hydroxylated α-Al2O3(0001) surface with 15.3 bridging OH groups per nm², Ga atom (bonded to Cl, and to O of the surface) of intact adsorbed GaCl, θ = 0.73 nm⁻² by r²SCAN+rVV10 (remark: partly dissociated, with a bond stretched by over 18%) => Ga-Cl bond distance 2.63 Å, r(Ga_ads–O_surf) 2.17 Å, height along the surface normal, measured from the adsorbate-free slab's topmost heavy atom 1.9 Å
bare TiN(100), reaction [C5HF6O2]* + Ru(tmm)(CO)3 → [C5HF6O2]Ru(tmm)(CO)2* + CO (Ru(tmm)(CO)3 = tricarbonyl(trimethylenemethane)ruthenium) at a full inhibitor layer of hexafluoroacetylacetone (enol) (bound by Hhfac → C5HO2F6* + ½ H2; 2.8 per nm²), less one molecule per cell,, 1.78 nm² cell, gas at 10 Pa by transition-state theory on rev-vdW-DF2//r²SCAN+rVV10 (remark: not checked against measurements; a structure isn't fully relaxed; from a constrained structure, not a true saddle; its electronic state is in doubt; the final products' energy is unknown; with estimated vibrations) => log10 of the net rate per site in s⁻¹ at 150 °C, ignoring competing reactions -37.9, log10 of the net rate per site in s⁻¹ at 250 °C, ignoring competing reactions -31.1, log10 of the net rate per site in s⁻¹ at 350 °C, ignoring competing reactions -26.5